First-principles data

When a neutral V_Be center (site 1 of 2) in hexagonal Laves phase Be₂W (36-atom supercell, W-rich conditions) is calculated with DFT (PBEsol), the E_form is 2.5 eV.
When a (0 1 0)-oriented Fe₆PdNi₅ surface [No. 65] (film thickness 10.6 Å) is calculated with EAM (force field), the surface energy is 1.7 J/m2.
When a neutral V_Sb center (next to 2 Au and 8 Ti) in Ti₁₀AuSb₅ [No. 5] (32-atom simulation cell) is calculated with r2SCAN meta-GGA, the D(E) averaged from about 0.4 eV below to about 0.4 eV above E_F is 0.978 states/eV per atom.
We ran HSE06 hybrid DFT on K₃LaBr₆ [No. 148] and found that its calculated band gap is 5.8 eV.